GGA-PBEsol predicts that VIr (space group P4/mmm) (lattice parameters set to VCu values) has a D(E) averaged from about 0.2 eV below to about 0.2 eV above EF of 1.157 states/eV per atom, a mean carrier speed at the Fermi energy of 4.851 10⁵ m/s, a G_VRH of 134.5 GPa, an isotropic Young's modulus in the Voigt–Reuss–Hill (VRH) scheme of 368.9 GPa, a single-crystal elastic constant C11 of 1061 GPa and a single-crystal elastic constant C12 of 237.5 GPa.